Crystal	Symmetry	Theory	Remark	Energy relative to the composition-weighted average of LiYI4 and LiScI4 in their P2/m forms [meV/atom]
Li2YScI8	#12	rev-vdW-DF2	doubtful: it includes the strain energy of another functional's geometry	1.671